DFT results

magnesium titanium carbide MgTi$_{2}$C (No. 194), neutral Ti vacancy, 32-site supercell | r²SCAN | mean radial displacement of the defect's first coordination shell (positive outward): 0.087 angstrom | greatest distance moved by any host atom: 0.117 angstrom
intermetallic MgAgCu$_{2}$, (100)-cut slab, thickness ≈ 10 Å, indexed as {110} in the underlying tetragonal cell | r²SCAN | work function φ: 3.94 eV
intermetallic Sr$_{2}$Pt$_{2}$In (No. 15), (100)-oriented surface, 5.0-Å-thick slab | HSE06 | calculated bandgap: 0.00 eV
AlNiRu$_{2}$SiTi (No. 107) | r²SCAN | volume: 12.9 A^3/atom
intermetallic Cs$_{2}$MgSn (No. 63) | PBEsol | Θ$_{D}$ (elastic): 111.9 K
intermetallic Zr$_{4}$NbZn$_{3}$ (No. 123), vanadium incorporated on the Nb sublattice, site fraction 1/4 | r²SCAN | length of lattice vector a: 3.369 angstrom | c lattice constant: 13.32 angstrom | avg. dopant–NN distance (14 neighbors): 3.113 angstrom | relative change in volume per atom: -0.225 %
lanthanum zinc silicide LaZnSi (No. 119) | r²SCAN | D(E) averaged from about 0.4 eV below to about 0.4 eV above E$_{F}$: 0.510 states/eV per atom
2H-CuO$_{2}$Sc, In incorporated on the Cu sublattice, site fraction 1/8 | HSE06 | length of lattice vector a: 3.229 angstrom | c lattice constant: 11.62 angstrom | avg. dopant–NN distance (2 neighbors): 2.211 angstrom | relative change in volume per atom: 2.012 %
intermetallic Zr$_{2}$TaRh (No. 123), (110)-oriented surface, 7.0-Å-thick slab | r²SCAN | surface formation energy: 2.05 J/m2
Cd$_{3}$Hg$_{3}$Se$_{2}$Te$_{4}$ (No. 1), As incorporated on the Te sublattice (4-fold site), site fraction 1/8 | HSE06 | calculated max. energy gap near E$_{F}$: 0.760 eV | calculated energy gap between occupied and unoccupied states: 0.000 eV
ordered Hf$_{0.75}$Ti$_{0.25}$S$_{1.25}$Se$_{0.75}$, neutral Se vacancy (site 3 of 3) in a sheet, 36-site supercell | LDA (remark: doubtful: the moment doesn't fit the electron count, so bands are partly filled on this k-mesh) | net magnetic moment of the simulation cell (spin only): 0.514 μ_B | maximum atom-resolved spin moment: 0.116 μ_B
intermetallic Ca$_{2}$Au$_{4}$Zn$_{3}$Sn (No. 115) | HSE06 | D(E) averaged from about 0.4 eV below to about 0.4 eV above E$_{F}$: 0.316 states/eV per atom